First-principles data

The reaction [C5H7O2]* + Ru(EtCp)2 → EtCp* + [C5H7O2]Ru(EtCp)* (Ru(EtCp)2 = bis(ethylcyclopentadienyl)ruthenium) at a full inhibitor layer of acetylacetone (enol) (bound by Hacac → C5H7O2* + ½ H2; 3.4 per nm²), less one molecule per cell, on pristine TiN(100) (slab cell with a surface area of 1.78 nm²) was studied in optB88-vdW//r2SCAN+rVV10 (remark: not checked against measurements; a structure isn't fully relaxed; from a constrained structure, not a true saddle; its electronic state is in doubt), where its activation barrier (from the adsorbed state) equals 4.74 eV.
Within r2SCAN+rVV10, the etch step (*GeH)(*Si)2SiH + H2O(g) → (*GeH)(*Si)SiH(OH) + *SiH (H2O breaking the Si-Si back bond) on H-covered Si0.5Ge0.5(100) surface (2×1, 1 H on each dimer atom) (initial d(Si–H) = 1.49 Å, d(Si–Si) = 2.35 and 2.36 Å, d(Si–Ge) = 2.46 Å at the reacting Si, 2.36 Å bond cleaved, 1.22 nm² supercell) (remark: this method missed its lab check on barriers; one random arrangement of the alloy) is found to have an activation barrier (from the adsorbed state) of 1.53 eV, a transition-state energy (relative to the separated reactants) of 1.28 eV, a reverse barrier of 1.46 eV and an overall barrier (largest rise from any state to a later one) of 1.53 eV.
Within rev-vdW-DF2//r2SCAN+rVV10, the reaction PH2(tBu) → C4H10P* + H* (by P-H scission, with the H going to the surface's O, opening one of the surface's Si-O bonds; PH2(tBu) = (tert-butyl)phosphine) on amorphous SiO2 with 4.1 OH per nm² (1.45 nm² cell) (remark: r2SCAN+rVV10 missed its lab check on barriers; a lower path may exist; one patch of a glass that a learned potential made; the slab has a lower form) is found to have an activation barrier (from the adsorbed state) of 2.37 eV and a transition-state energy (relative to the separated reactants) of 1.56 eV.
Within rev-vdW-DF2//r2SCAN+rVV10, the etch step (*Ge)GeCl3 → *GeCl + GeCl2(g) (GeCl2 leaving; once the site has reacted with 2 HCl) on mono-Cl-terminated Ge(100)-(2×1) (one Cl bonded to each dimer atom) (A = 1.28 nm² per surface cell) (remark: r2SCAN+rVV10 missed its lab check on barriers; includes the strain of a crowded layer) is found to have an activation barrier of 0.71 eV and a reverse barrier (from the adsorbed products) of 0.79 eV.
The etch step CCl4(g) → CCl2 (on 2 Cu) + 2 Cl (each on 2 Cu), where the CCl2 is held only through its Cl, with no bond from its C to the surface (CCl4 breaking its C-Cl bond) on bare Cu(110) surface (A = 1.08 nm² per surface cell) was studied in r2SCAN+rVV10 (remark: not checked against measurements; no saddle was found), where its activation barrier (from the start of the path) equals 0.00 eV.
Within rev-vdW-DF2//r2SCAN+rVV10, the reaction Si3H8(g) → SiH(SiH3)2* + H* (dissociative adsorption) at the two atoms of one dimer (bare Si and bare Si) on clean Si(001)-2×1 (2.36 nm² cell) (remark: r2SCAN+rVV10 missed its lab check on barriers) is found to have an activation barrier (from the adsorbed state) of 0.35 eV, a transition-state energy (relative to the separated reactants) of -0.43 eV, a reverse barrier of 2.07 eV and an overall barrier (largest rise from any state to a later one) of 0.35 eV.
Within rev-vdW-DF2 on r2SCAN+rVV10 geometries, the reaction Si-H + NH3 → Si-NH2 + H2 of one molecule with one Si-H bond in amorphous SiC:H with a hydrogen content of 42 at.% (simulation cell Si40C44H60) (for the bond with the lowest-energy transition state found) (remark: barely checked against measurements; the glass is a bond-switching model; probably about 0.2 eV too low, to judge by coupled cluster on molecules) is found to have an activation barrier (from the molecule's lowest state beside the bond) of 1.38 eV.
Within optB88-vdW//r2SCAN+rVV10, the reaction MeSH → SMe* + H* (by S-H scission; MeSH = methanethiol) on bare Mo(110) (1.12 nm² cell) (remark: r2SCAN+rVV10 missed its lab check on barriers) is found to have an activation barrier (from the adsorbed state) of 0.20 eV and a transition-state energy (relative to the separated reactants) of -1.37 eV.
Within RPBE//r2SCAN+rVV10, the etch step HCl(g) → Cl (on 1 Ga) + H (on 1 As) (HCl splitting its H-Cl bond, starting over Ga and As) on clean GaAs(110) (1.35 nm² slab model) (remark: not checked against measurements; a barrierless path may exist; a lower path may exist) is found to have an activation barrier (from the adsorbed state) of 0.47 eV, a transition-state energy (relative to the separated reactants) of 0.56 eV, a reverse barrier of 1.29 eV and an overall barrier (largest rise from any state to a later one) of 0.56 eV.
Within HSE06-D3(BJ)//r2SCAN+rVV10, the etch step (*N)2SiF2 + HF(g) + H2O(g) → (*N)SiF3 + *NH + H2O(g) (HF breaking the Si-N back bond, with H2O as the proton's relay; once the site has reacted with 1 HF) on amorphous Si3N4 with NH2 and NH surface densities of 4.3 and 4.3 nm⁻² (site: Si, initial bonds: F 1.59 Å, F 1.61 Å, N 1.73 Å, N 1.75 Å, bond broken: 1.73 Å, cell area: 1.16 nm²) (remark: r2SCAN+rVV10 missed its lab check on barriers; its edge-sharing tetrahedra may be unusually reactive; one patch of a glass that a learned potential made; one site of one small amorphous model; the surface is metastable, as it has a lower form) is found to have an activation barrier (from the adsorbed state) of 1.44 eV, a transition-state energy (relative to the separated reactants) of 0.38 eV and a reverse barrier (from the adsorbed products) of 1.01 eV.
The reaction Ga(C2H5)3(g) + H* → Ga(C2H5)2* + C2H6(g) (exchange with a surface group; the molecule's C atom bonds to the surface group's H atom, and the rest of the molecule stays on the surface) at a surface N atom on AlN(000-1):H (0.75 ML H coverage, 1.00 nm² surface cell) was studied in r2SCAN+rVV10 (remark: not checked against measurements), where its activation barrier (from the adsorbed state) equals 1.23 eV, its transition-state energy (relative to the separated reactants) equals -0.59 eV and its reverse barrier (from the adsorbed products) equals 0.88 eV.
Within HSE06-D3(BJ)//r2SCAN+rVV10, the reaction PH3(g) + H* → PH2* + H2(g) (exchange with a surface group; the molecule's H atom bonds to the surface group's H atom, and the rest of the molecule stays on the surface) at a surface P atom on H-covered In0.5Ga0.5P(001)-2×2 (one H atom per surface dimer, 1.28 nm² supercell) (remark: not checked against measurements; one random arrangement of the alloy) is found to have an activation barrier (from the adsorbed state) of 1.80 eV, a transition-state energy (relative to the separated reactants) of 1.32 eV, a reverse barrier (from the adsorbed products) of 0.87 eV and an overall barrier (largest rise from any state to a later one, desorption included) of 1.80 eV.
The reaction MoCl5 → MoCl4* + Cl* at a full inhibitor layer of butylphosphonic acid (bound by BuPO3H2 → PC4H10O3* + ½ H2; 5.7 per nm²) on bare Ru(0001) surface (slab cell with a surface area of 1.57 nm²) was studied in rev-vdW-DF2//r2SCAN+rVV10 (remark: not checked against measurements; from a constrained structure, not a true saddle; the adsorbed precursor is ionized, so this holds only at about one per cell; the inhibitors move aside, over an unknown barrier; the reference layer relaxed to a lower form), where its activation barrier (from the adsorbed state) equals 5.88 eV.
The reaction Si2H6(g) → SiH3* + SiH3* (dissociative adsorption) at the two atoms of one dimer (bare Si and bare Si) on Si0.75Ge0.25(001) 2×1 surface with spectator H adatoms away from the reaction site (lateral cell area of 2.41 nm²) was studied in rev-vdW-DF2//r2SCAN+rVV10 (remark: r2SCAN+rVV10 missed its lab check on barriers; one random arrangement of the alloy), where its activation barrier (from the adsorbed state) equals 0.39 eV, its transition-state energy (relative to the separated reactants) equals -0.02 eV, its reverse barrier equals 2.46 eV and its overall barrier (largest rise from any state to a later one) equals 0.39 eV.
The reaction P (second layer) + Ge (top layer) → P (top layer) + Ge (second layer) (direct exchange between the top two layers; the two bonded atoms swap places directly, with no adatom or vacancy to help) on clean Si(001)-(2×1) with a top layer of Ge (lateral cell area of 2.36 nm²) was studied in r2SCAN+rVV10 (remark: not checked against measurements), where its activation barrier equals 1.93 eV and its reverse barrier equals 2.10 eV.
Within HSE06-D3(BJ)//r2SCAN+rVV10, the reaction H(g) + SiH3* → SiH2* + H2(g) (abstraction by a radical) at a surface C atom on otherwise H-covered 4H-SiC(000-1) (a neighbouring C bears H, 0.98 nm² cell) (remark: r2SCAN+rVV10 missed its lab check on barriers; the saddle may be that of another motion) is found to have an activation barrier (from the adsorbed state) of 0.02 eV, a transition-state energy (relative to the separated reactants) of -0.03 eV, a reverse barrier (from the adsorbed products) of 0.65 eV and an overall barrier (largest rise from any state to a later one, desorption included) of 0.08 eV.
The reaction C3H9OSi* + H* → C3H10OSi at a full inhibitor layer of (dimethylamino)trimethylsilane (bound by SiMe3(NMe2) + H* → SiC3H9* + C2H7N; 2.7 per nm²) on a-MoO3 surface (4.1 OH nm⁻²) representing the native oxide of molybdenum (slab cell with a surface area of 1.46 nm²) was studied in optB88-vdW//r2SCAN+rVV10 (remark: r2SCAN+rVV10 missed its lab check on layers' densities and losses; an approximate top, which may be no true saddle; one patch of a glass that a learned potential made), where its activation barrier equals 1.01 eV.
Within rev-vdW-DF2//r2SCAN+rVV10, the reaction O-AlCl2* + H2O → O-AlCl(OH)* + HCl (co-reactant's ligand exchange; following O-H* + AlCl3 → O-AlCl2* + HCl; the grafted Al is bonded to one O and two OH of the surface) on α-phase Al2O3(0001) surface after hydroxylation, with an areal density of bridging OH of 15.3 nm⁻² (lateral cell area of 1.37 nm²) (remark: r2SCAN+rVV10 missed its lab check on barriers; a lower path may exist; the products lie above the transition state; the saddle covers only part of the step) is found to have an activation barrier (from the adsorbed state) of 0.32 eV, a transition-state energy (relative to the separated reactants) of -0.35 eV and an overall barrier (largest rise from any state to a later one, desorption included) of 0.88 eV.
Within r2SCAN+rVV10, the reaction C4H12NSi* + H2O → C4H13NOSi + H* at a full inhibitor layer of bis(dimethylamino)dimethylsilane (bound by SiMe2(NMe2)2 + H* → SiC4H12N* + C2H7N; 2.0 per nm²) on a-TiO2 with an OH site density of 4.1 sites/nm² (slab cell with a surface area of 1.46 nm²) (remark: this method missed its lab check on layers' densities and losses; one patch of a glass that a learned potential made) is found to have an activation barrier (from the adsorbed state) of 1.10 eV, a transition-state energy (relative to the separated reactants) of 0.29 eV, a reaction energy (from the separated reactants to the adsorbed products) of -0.46 eV, a reaction energy (from the separated reactants to the separated products) of 1.08 eV and a desorption energy of the gaseous product of 1.54 eV.
The ligand transfer F* + Ga(NMe2)3 → NMe2* + GaF(NMe2)2, which hands NMe2 to a top Hf atom (originally bonded to 5 F and 1 O) on amorphous HfO2 with 6.7 F per nm² (1.19 nm² cell) was studied in rev-vdW-DF2//r2SCAN+rVV10 (remark: r2SCAN+rVV10 missed its lab check on barriers; a higher saddle may lie on the way; a lower path may exist; one patch of a glass that a learned potential made; the surface is metastable, as it has a lower form), where its activation barrier (from the adsorbed state) equals 1.75 eV, its transition-state energy (relative to the separated reactants) equals -0.27 eV and its reverse barrier (from the adsorbed products) equals 0.47 eV.
The reaction Hf(NEtMe)4 → C12H31HfN4* + H* (by C-H scission; Hf(NEtMe)4 = tetrakis(ethylmethylamido)hafnium) on bare Pt(111) (1.07 nm² cell) was studied in optB88-vdW//r2SCAN+rVV10 (remark: r2SCAN+rVV10 missed its lab check on barriers; crowded by its periodic images; its electronic state is in doubt), where its activation barrier (from the adsorbed state) equals 0.79 eV and its transition-state energy (relative to the separated reactants) equals -2.86 eV.
The reaction AlMe2(OiPr) → AlCH3* + CH3* + C3H7O* (in which further bonds part too; AlMe2(OiPr) = isopropoxodimethylaluminium) on bare Co(0001) (0.84 nm² cell) was studied in RPBE//r2SCAN+rVV10 (remark: r2SCAN+rVV10 missed its lab check on barriers; a higher saddle may lie on the way; a lower path may exist; other bonds change too), where its activation barrier (from the adsorbed state) equals 1.00 eV, its transition-state energy (relative to the separated reactants) equals 0.97 eV and its largest barrier from a minimum on the path itself equals 1.03 eV.
The reaction SiH4(g) → SiH3* + H* (dissociative adsorption; SiH3 goes to the Sn atom and H to the Ge atom) at the two atoms of one dimer (bare Ge and bare Sn) on unpassivated, adsorbate-free Ge(001) surface, 2×1 (lateral cell area of 2.56 nm²) was studied in rev-vdW-DF2//r2SCAN+rVV10 (remark: r2SCAN+rVV10 missed its lab check on barriers; the saddle covers only part of the step), where its activation barrier (from the adsorbed state) equals 0.52 eV and its transition-state energy (relative to the separated reactants) equals 0.26 eV.